Computed values

We ran RPBE ΔSCF on r2SCAN+rVV10 geometries on a surface W atom (bonded to 10 W, and to Cl and Al of the adsorbate; 0.1 Å above the adsorbate-free surface's top heavy atom; one of 2 alike) beside reacted AlCl3 (split into AlCl (on W) and 2 × Cl (on W)) on clean W(110) surface (coverage 0.88 per nm²) (remark: its lab check passed, but had no case like this; other products may be lower) and found that its W 4f7/2 core-level binding energy relative to E_F (calibrated against one experimental peak) is 31.15 eV and its W 4f7/2 relative binding energy (substrate line set to zero) is -0.24 eV.